First-principles data

formula, space group, functional, Ni–Sb nearest-neighbor distance [Å], Ba–Ni nearest-neighbor distance [Å]
BaNi₂Sb₂, #11, r2SCAN, 2.57, 3.29